DFT results

a free-standing (001) film of 6 cation layers cut from non-polar orthorhombic (Pbcn) Hf0.5Zr0.5O2, indexed on a 5.0 × 5.7 × 5.2 Å cell, Hf and Zr in alternate planes, with 1 H2O taken up on each face per 28 Å² cell
functional: r2SCAN+rVV10
remark: not checked against measurements
Δd_1,2/d_bulk (cation layers counted from the surface, average of both surfaces): 1.0 %
Δd_2,3/d_bulk (cation layers counted from the surface, average of both surfaces): 0.0 %
Δd_3,4/d_bulk (cation layers counted from the surface, average of both surfaces): 0.1 %

baddeleyite-type HfO2, O_{i}, overall spin moment 0 μB when the defect charge is 0, 1 μB when it is -1
functional: HISS
remark: a lower electronic state was found; one charge is never the lowest (negative U); such values missed their lab check
E_rel (q = 0, from the q = -1 geometry): 3.46 eV

otherwise clean Si(001)-2×1, reaction Ge2H5* → GeH2* + GeH3* (decomposition of an adsorbed fragment; the group's GeH3 moves to a surface Si atom that is two bonds from its site, and its Ge atom bonds to a surface Si atom that is three or more bonds from its site) at the two atoms of one dimer (Si-Ge2H5 and Si-H), 2.36 nm² cell
functional: HSE06-D3(BJ)//r2SCAN+rVV10
remark: r2SCAN+rVV10 missed its lab check on barriers; other bonds change too; the path was followed in a higher electronic state; the surface rearranged as it relaxed
activation barrier from the start of the path: 1.49 eV
Ea,rev (from an intermediate): 0.51 eV

the gas-phase dissociation Sb2 → Sb + Sb, parent molecule: diantimony
functional: B2GP-PLYP-D3(BJ)//ωB97X-D3(BJ)
remark: not checked against measurements
dissociation energy at 0 K: 2.94 eV